DFT results

compound	space group	theory	lowest optical phonon at the zone centre (negative if imaginary) [cm⁻¹]
Ta2InC	R3m	PBEsol	80.24
rhombohedral Ba3GeOS4	R3m, rhombohedral	r²SCAN	35.14